Simulation summary

[HSE06-D3(BJ)//r2SCAN+rVV10] amorphous Al₂O₃ with 7.2 OH per 100 Å² of surface, reaction O-[C3H9Si]* + Mo(NMe2)4 → O-Mo(NMe2)3* + [C3H9Si]NMe2 (Mo(NMe2)4 = tetrakis(dimethylamido)molybdenum) at a full inhibitor layer of (dimethylamino)trimethylsilane (bound by SiMe3(NMe2) + H* → SiC3H9* + C2H7N; 2.7 per nm²), less one molecule per cell,, 1.11 nm² of surface per supercell (remark: not checked against measurements; one patch of a glass that a learned potential made; the slab has a lower form): reaction energy (from the separated reactants to the adsorbed products) = -0.24 eV
[HSE06 on r2SCAN+rVV10 geometries] free-standing (100) film of 3 cation layers cut from body-centred tetragonal (P42/mnm) GaN, Miller indices referred to a 5.5 × 5.5 × 3.2 Å cell, clean surface (remark: not checked against measurements): surface energy (mean of both faces) = 1.17 J/m2, energy relative to the bulk wurtzite (P63mc) phase = 528.3 meV per cation, energy of the crystal that it was cut from relative to the bulk wurtzite (P63mc) phase = 103.4 meV per cation, magnitude of the difference between its faces' vacuum levels = 0.00 eV
[HSE06 ΔSCF on r2SCAN+rVV10 geometries] clean (001)-oriented monoclinic HfO₂ surface, C atom (bonded to 3 H and C; one of 2 alike) of intact adsorbed acetylacetone (enol), adsorbate coverage of 0.95 per nm² (remark: not checked against measurements; the surface is metastable, as it has a lower form; at best metastable, as a reacted form is lower; a bond of the surface opens): core-level C 1s binding-energy shift (relative to C bonded to 3 H and C in gaseous Hacac, 1.50 Å from its heavy neighbour) = -0.84 eV
[GGA-PBEsol] wurtzite GaN alloyed with Sc at 8.33% of the cation sites, (0001) film, equibiaxial strain -1%, one SQS realization, cell contents Ga₄₄Sc₄N₄₈ (remark: not checked against measurements): longitudinal sound speed along c at open circuit = 7.81 km/s
[HSE06 hybrid DFT] V_O near the orthorhombic Hf₀.₅Zr₀.₅O₂(100)/amorphous SiO₂ interface, 0.7 Å into the orthorhombic Hf0.5Zr0.5O2 from interface 1, total charge 0, reaction: the O vacancy + H2 → 2 H on its cations (remark: one path at one site in one model; the H2 is bound to the site; a doubtful saddle; no saddle lies above both ends; more than one step, with one saddle converged; not checked against measurements): energy of the transition state relative to the neutral site alone and H2 in the gas = 0.74 eV
[transition-state theory on rev-vdW-DF2//r2SCAN+rVV10] TiN(111) covered by a complete O layer continuing the N sublattice, with H on one third of the O atoms, reaction OH* + H2 → H* + H2O, at a gas pressure of 10 Pa, in a 0.93 nm² simulation cell (remark: r2SCAN+rVV10 missed its lab check on barriers): log10 of the net rate per site in s⁻¹, ignoring competing reactions (150 °C) = -28.4, log10 of the net rate per site in s⁻¹, ignoring competing reactions (250 °C) = -22.4, log10 of the net rate per site in s⁻¹, ignoring competing reactions (350 °C) = -18.4, log10 of the net rate per site in s⁻¹, ignoring competing reactions (450 °C) = -15.5
[ωB97M-V/C-PCM//B3LYP-D4] breaking of the Si-N bond by HF₂⁻(aq) in SiN_x modeled as the cluster Si(OH)₃-N(SiH₃)₂, associative pathway, 3 additional explicit waters, etchant concentration 1 mol/L (remark: this method missed its lab check): Gibbs energy of the reactant complex relative to the separated reactants (25 °C) = 7.4 kJ/mol, Gibbs energy of the first transition state relative to the separated reactants (Si-F forms, 25 °C) = 53.5 kJ/mol, Gibbs energy of the first intermediate relative to the separated reactants (adduct, 25 °C) = 22.8 kJ/mol, Gibbs energy of the second transition state relative to the separated reactants (H transfer, 25 °C) = 70.1 kJ/mol, Gibbs energy of the second intermediate relative to the separated reactants (adduct, 25 °C) = 29.2 kJ/mol, Gibbs energy of the third transition state relative to the separated reactants (Si-N breaks, 25 °C) = 28.6 kJ/mol
[LAK + Landauer transport] S at the Σ75 (3 4̄ 0)/(2 1̄1 10) 52.2° asymmetric GB in CsCl-type RuAl, lowest-energy configuration from the search, coverage 3.0 nm⁻² (remark: the same calculation in r2SCAN missed its lab check on pure metals' clean boundaries; the solute changed the boundary's structure): specific resistance added to the clean boundary's = 0.347 fΩ m², specific resistance = 1.76 fΩ m², mean electron reflection probability (incident from the (3 -4 0) grain) = 70.4 %, mean electron reflection probability (incident from the (2 -11 10) grain) = 70.6 %, Landauer conductance per area = 0.4004 ×10¹⁵ S/m²
[ωB97M-V without VV10//ωB97X-D3(BJ)] gaseous Ga(OH), name: hydroxogallium: dipole moment = 1.46 D
[HSE06 on r2SCAN geometries] F-43m GaAs host with carbon incorporated at 3.12% of the arsenic lattice positions (6.9×10²⁰ cm⁻³), periodic charge-neutral doping, pristine r2SCAN lattice constants, SOC not included (remark: not checked against measurements): Fermi level below the valence band edge (undoped host with as many holes in rigid bands) = 0.228 eV, density of states at the Fermi level (undoped host with as many holes in rigid bands) = 4.7e+21 per eV per cm³
[ωB97M-V//ωB97X-D3(BJ)] gaseous GaH(OEt), name: ethoxohydridogallium: change in the cation's energy on relaxing from the neutral's geometry = -1.18 eV, change in the anion's energy on relaxing from the neutral's geometry = -0.48 eV
[PBEsol on r2SCAN geometries] Co interstitial in a-SiOCN with 11% H, charge state 0, ground-state site in each structural model, averaged over models (remark: not checked against measurements; the glass is a bond-switching model; this method may prefer other sites): solution energy (against bulk Co) = 2.21 eV, solution energy (against a free Co atom) = -3.61 eV
[ωB97M-V without VV10//ωB97X-D3(BJ)] gaseous PdH, name: palladium monohydride (remark: not checked against measurements): mean static electronic polarizability = 4.97 Å³
[transition-state theory with Eckart tunneling on r2SCAN-D4//ωB97X-D3(BJ)] the gas-phase protolysis Rh(acac)(cod) + HCOOH → Rh(HCOO)(cod) + Hacac, Hacac: acetylacetone (enol), acac: acetylacetonate, cod: 1,5-cyclooctadiene (remark: the same calculation in ωB97M-V missed its lab check on rates; overstated, as the saddle lies below the reactants): log10 of the rate constant in cm³ molecule⁻¹ s⁻¹ (100 °C, high-pressure limit) = -14.1, log10 of the rate constant in cm³ molecule⁻¹ s⁻¹ (200 °C, high-pressure limit) = -13.2, log10 of the rate constant in cm³ molecule⁻¹ s⁻¹ (300 °C, high-pressure limit) = -13.3, log10 of the rate constant in cm³ molecule⁻¹ s⁻¹ (400 °C, high-pressure limit) = -13.5
[ωB97M-V/SMD//B3LYP-D4] aqueous oxidation of the Si-Si bond of Si(SiH3)(SnH3)(OH)-SiH3 (a cluster model of SiGeSn) by HO2⁻, 1 M etchant, +3 explicit H2O, multi-step oxidation (remark: this method missed its lab check): electronic energy of the reactant complex relative to the separated reactants = -74.3 kJ/mol, electronic energy of the first transition state relative to the separated reactants (Si-O forms) = -38.5 kJ/mol, electronic energy of the intermediate relative to the separated reactants (with the bond whole) = -60.3 kJ/mol, electronic energy of the second transition state relative to the separated reactants (Si-O forms, Si-Si breaks, O-O breaks and 3 H transfers) = -24.1 kJ/mol, electronic energy of the product complex relative to the separated reactants = -591.1 kJ/mol
[r2SCAN+rVV10] LiF (100), ligand transfer F* + HCl → Cl* + HF, which hands Cl to a top Li atom (originally bonded to 5 F), periodic surface cell, 1.18 nm² in area (remark: this method missed its lab check on barriers; a lower path may exist): activation barrier (from the adsorbed state) = 0.83 eV, transition-state energy (relative to the separated reactants) = 0.50 eV, reverse barrier (from the adsorbed products) = 0.63 eV